Computed values

## SrMg2Zn2 in I4/mmm
PBEsol results
density: 3.79 g/cm³
states at Fermi level: 0.57 per eV per atom

## Rb2ZrS2Cl2 in I4/mmm
r2SCAN results
density: 3.17 g/cm³
cohesive energy: 4.23 eV/atom

## AuHfSi in Pnma
PBEsol results
density: 13.37 g/cm³
states at Fermi level: 0.42 per eV per atom

## O6Rb2TeW in R3m
r2SCAN results
density: 5.97 g/cm³
cohesive energy: 4.79 eV/atom

## LiNb2Se4 in R-3m
r2SCAN+rVV10 results
density: 6.06 g/cm³
energy above competing phases: 22 meV/atom
cohesive energy: 4.86 eV/atom
states at Fermi level: 0.47 per eV per atom

## AuKSe in Cmcm
r2SCAN results
density: 5.81 g/cm³
energy above competing phases: -20 meV/atom
cohesive energy: 3.12 eV/atom

## ZnWN2 in P63/mmc
HSE06 results
density: 10.12 g/cm³

## AsRaS3 in R-3m
r2SCAN+rVV10 results
density: 4.80 g/cm³
energy above competing phases: 45 meV/atom
cohesive energy: 3.89 eV/atom